Simulation summary

| Crystal | Space group | Case | Functional | Remark | Result |
|---|---|---|---|---|---|
| 1T-hafnium disulphide | P$\bar{3}$m1 | Si$_{Hf}$ | r2SCAN+rVV10 | - | unpaired electrons (charge +2) 0.0; unpaired electrons (charge 0) 0.0; unpaired electrons (charge -1) 1; unpaired electrons (charge -2) 0.0; local moment on the Si atom (charge -1, in its PAW sphere) 0.13 μB |
| o-HfO$_{2}$:Zr (Pca2₁, 25% of cations) with the dopants filling successive neighbouring cation planes stacked along [100] | - | stress-free, Hf24Zr8O64 cell | GGA-PBEsol | - | mean static permittivity (at fixed strain) 23.2; static permittivity along the long axis a (at fixed strain) 20.5; static permittivity along b (at fixed strain) 25.7; static permittivity along the polar axis c (at fixed strain) 23.4 |
| rock-salt MgO | - | (111) film at +2% biaxial strain, space group R-3m, pseudocubic axes a ≤ b ≤ c | PBEsol on r2SCAN+rVV10 geometries | not checked against measurements | mean Born effective charge of Mg along a 1.98 e; mean Born effective charge of Mg along b 1.98 e; mean Born effective charge of Mg along c 1.98 e; mean Born effective charge of O along a -1.98 e; mean Born effective charge of O along b -1.98 e; mean Born effective charge of O along c -1.98 e |
| polar orthorhombic (Pca21) ZrO2 with Sb on 18.8% of the cation sites and compensating vacancies on 4.69% of the O sites | - | stress-free, one quasi-random Zr26Sb6O61 cell, uniform polarization reversal through the tetragonal structure | HSE06 on r2SCAN+rVV10 geometries | not checked against measurements; the tetragonal structure is distorted; the reversed state isn't stable | barrier to reach the tetragonal phase 36.9 meV per formula unit |